Simulation summary

Pd5Ge7 in #107 by DFT-r2SCAN → E_form -0.20 eV per atom
Ba2TlTaO6 in #225 by DFT-r2SCAN → E_form -2.67 eV per atom
LaAuSi in I-4m2 by r²SCAN+D4 (remark: doubtful: it includes the strain energy of another functional's geometry) → E_form -0.91 eV per atom
LaCu2Ga3 in P6/mmm by DFT-HSE06 → E_form -0.50 eV per atom
Sr2AgSi in #38 by DFT-PBEsol → E_form -0.32 eV per atom
RbRhSe2 in #166 by DFT-PBEsol → E_form -0.71 eV per atom
Ca2Au in #139 by DFT-PBEsol → E_form -0.55 eV per atom
Ag4I3Br in I-42m by DFT-PBEsol → E_form -0.36 eV per atom
Fe5Li in #123 by DFT-HSE06 → E_form 0.09 eV per atom
Nb4VGe in #38 by OFR2 (remark: doubtful: it includes the strain energy of another functional's geometry) → E_form -0.15 eV per atom
NaLiCa2AsP in Pm, 2 + 2 superlattice by DFT-PBEsol → E_form -0.89 eV per atom
NaGaS2 in I4/mcm by MS1 → E_form -0.96 eV per atom
Ga5AlP4As2 in #25 by PET-OMat-S (machine-learned potential) → E_form -0.42 eV per atom
Y2CuGa in #225 by DFT (LDA) → E_form -0.45 eV per atom
Ti2PtSi2 in #71 by DFT-r2SCAN → E_form -0.88 eV per atom
VRu in #123 by RPA@r²SCAN → E_form -0.27 eV per atom